{"formula": "cubic MgAu4Sn", "sg": "F-43m", "xc": "optB88-vdW", "remark": "doubtful: it includes the strain energy of another functional's geometry", "E_f [eV/atom]": -0.15}
{"formula": "orthorhombic CaCuOS", "sg": "Pmmm", "xc": "PBEsol", "E_f [eV/atom]": -1.24}
{"formula": "ScGaN2", "sg": "P-3m1", "xc": "PET-OMAD-S (machine-learned potential)", "E_f [eV/atom]": -1.12}
{"formula": "rhombohedral MgSeO", "sg": "R3", "xc": "r²SCAN", "remark": "doubtful: it includes the strain energy of another functional's geometry", "E_f [eV/atom]": -1.51}
{"formula": "In4AlGaN3P3", "sg": "P3m1", "xc": "PBEsol+D3(BJ)", "remark": "doubtful: it includes the strain energy of another functional's geometry", "E_f [eV/atom]": -0.12}
{"formula": "monoclinic W2HfSi6", "sg": "C2/m", "xc": "PBE", "E_f [eV/atom]": -0.33}
{"formula": "Ti2ZrC3", "sg": "I4/mmm", "xc": "rSCAN", "remark": "doubtful: it includes the strain energy of another functional's geometry", "E_f [eV/atom]": -0.96}
{"formula": "hexagonal NbWCo6", "sg": "P-6m2", "case": "spins ferromagnetic", "xc": "LDA", "remark": "doubtful: it includes the strain energy of another functional's geometry", "E_f [eV/atom]": -0.21}
{"formula": "orthorhombic SnMoO4F2", "sg": "Pmmm", "xc": "PBE", "E_f [eV/atom]": -1.84}
{"formula": "orthorhombic SnO", "sg": "Cmc21", "xc": "SevenNet-l3i5 (machine-learned potential)", "remark": "doubtful: it includes the strain energy of another functional's geometry", "E_f [eV/atom]": -1.16, "lab value": "SnO (P4/nmm): formation enthalpy -68.4 kcal/mol (single crystal, 298 K)"}
{"formula": "monoclinic SnTeClI", "sg": "Cm", "xc": "PBE+D3(BJ)", "E_f [eV/atom]": -0.47}
{"formula": "monoclinic SiGe5N8", "sg": "Pm", "xc": "PBE", "E_f [eV/atom]": -0.17}
{"formula": "rhombohedral Li2TaVO6", "sg": "R3", "xc": "vdW-DF", "remark": "doubtful: it includes the strain energy of another functional's geometry", "E_f [eV/atom]": -2.71}
{"formula": "cubic Li2TaNbO6", "sg": "Fm-3m", "xc": "revTPSS", "E_f [eV/atom]": -2.36}
{"formula": "rhombohedral LaInSTe", "sg": "R3m", "xc": "PBEsol", "E_f [eV/atom]": -1.21}
{"formula": "rhombohedral TiMo", "sg": "R-3m", "xc": "optB88-vdW", "E_f [eV/atom]": 0.13}
{"formula": "orthorhombic ZnPbZr2S6", "sg": "Pmm2", "xc": "PET-MAD-S 1.6 (machine-learned potential)", "E_f [eV/atom]": -1.22}
{"formula": "monoclinic Zn4TeSeS2", "sg": "Cm", "xc": "SevenNet-l3i5 (machine-learned potential)", "E_f [eV/atom]": -0.65}
{"formula": "VPt3Te8", "sg": "P2/m", "xc": "PBE+D3(BJ)", "E_f [eV/atom]": -0.33}
{"formula": "hexagonal Lu2GaP3", "sg": "P-6m2", "xc": "r²SCAN", "E_f [eV/atom]": -0.98}
{"formula": "orthorhombic PtRu5", "sg": "Pmmm", "xc": "PET-OMat-S (machine-learned potential)", "E_f [eV/atom]": 0.06}
{"formula": "hexagonal TaC", "sg": "P-62m", "xc": "PW91", "remark": "doubtful: it includes the strain energy of another functional's geometry", "E_f [eV/atom]": -0.16, "lab value": "TaC (Fm-3m): formation enthalpy -144 kJ/mol"}
{"formula": "cubic BiSb", "sg": "Fm-3m", "xc": "PBE", "E_f [eV/atom]": 0.04}
{"formula": "PbAsSe", "case": "isolated sheet", "xc": "PBEsol", "E_f [eV/atom]": 0.12}
{"formula": "orthorhombic ReAg", "sg": "Cmmm", "xc": "r²SCAN", "E_f [eV/atom]": 0.71}
{"formula": "tetragonal Sr2NbPbO6", "sg": "P4/mmm", "xc": "PBEsol", "E_f [eV/atom]": -2.36}
{"formula": "trigonal WMoSeTe3", "sg": "P3m1", "xc": "MACE-MPA-0 (machine-learned potential)", "remark": "doubtful: it includes the strain energy of another functional's geometry", "E_f [eV/atom]": -0.28}
{"formula": "orthorhombic InNiHfF7", "sg": "Cmcm", "xc": "PBE+U", "E_f [eV/atom]": -3.17}
{"formula": "pyrite-type TiO2", "xc": "SevenNet-0 (machine-learned potential)", "E_f [eV/atom]": -2.91, "lab value": "TiO2 (tetragonal (γ)): formation enthalpy -944 kJ/mol (298 K)"}
{"formula": "trigonal FeNiO2", "sg": "P3m1", "xc": "PBEsol", "remark": "doubtful: it includes the strain energy of another functional's geometry", "E_f [eV/atom]": -0.65}
{"formula": "tetragonal SnGeS2", "sg": "P4/mmm", "xc": "MS2", "remark": "doubtful: it includes the strain energy of another functional's geometry", "E_f [eV/atom]": -0.26}
{"formula": "InGaTe2", "sg": "P-6m2", "xc": "PET-OMAD-S+D3(BJ) (machine-learned potential)", "E_f [eV/atom]": -0.22}